First-principles data

Within r2SCAN, the recoil ejection of Ge from the surface of p(2×2)-reconstructed Ge(100) slab (initially adsorbate-free, tilted dimers) with O added at a surface density of 3.1 nm⁻² (kick along the outward normal to the Ge atom, which has 1 Ge-Ge and 3 Ge-O bonds to the surface and is outermost, 1.28 nm² cell at 0 K) is found to have a length of its Ge-Ge bond to the surface (before the kick) of 2.99 Å, a mean Ge–O anchoring bond length, pre-kick of 1.98 Å and a mean partial charge from Bader analysis on the oxygen attached to it before momentum transfer of -1.22 e.